Ir(111) on B-terminated ZrB$_{2}$(0001) (aluminium diboride structure) | r2SCAN+rVV10 (remark: this method failed its lab check) | Young contact angle θ$_{Y}$ 42 deg